Calculated properties

Mn3 Mo1 N4 (C2/m)
functional: DFT-r2SCAN
mass density: 6.84 g/cc
E<sub>hull</sub> (compound itself excluded from the hull): 10 meV/atom
cohesive energy per atom: 4.92 eV per atom
DOS at the Fermi level: 0.16 per eV per atom

W5Si2 (P4/nmm)
functional: DFT-r2SCAN
mass density: 15.59 g/cc
E<sub>hull</sub> (compound itself excluded from the hull): 4 meV/atom
cohesive energy per atom: 7.16 eV per atom
DOS at the Fermi level: 0.22 per eV per atom

LaCr3 (C2/m)
functional: DFT-r2SCAN
mass density: 5.81 g/cc
E<sub>hull</sub> (compound itself excluded from the hull): 264 meV/atom
cohesive energy per atom: 3.33 eV per atom
DOS at the Fermi level: 0.60 per eV per atom

Bi1 In2 Na1 (I4/mmm)
functional: r²SCAN+rVV10
mass density: 7.18 g/cc
E<sub>hull</sub> (compound itself excluded from the hull): 57 meV/atom
cohesive energy per atom: 2.40 eV per atom
DOS at the Fermi level: 0.35 per eV per atom

Fe1 Mg1 Y4 (F-43m)
functional: DFT-r2SCAN
mass density: 4.36 g/cc
E<sub>hull</sub> (compound itself excluded from the hull): 84 meV/atom
cohesive energy per atom: 3.77 eV per atom
DOS at the Fermi level: 1.07 per eV per atom

Ge4 Ni1 (I4/mmm)
functional: DFT-r2SCAN
mass density: 6.78 g/cc
E<sub>hull</sub> (compound itself excluded from the hull): 194 meV/atom
cohesive energy per atom: 3.95 eV per atom
DOS at the Fermi level: 0.39 per eV per atom

Cr2 Ge3 O10 (Cm)
functional: r²SCAN+U+rVV10
mass density: 5.72 g/cc
E<sub>hull</sub> (compound itself excluded from the hull): 24 meV/atom

Ca1 Cu4 O3 (Pmma)
functional: DFT-r2SCAN
mass density: 6.05 g/cc
DOS at the Fermi level: 0.18 per eV per atom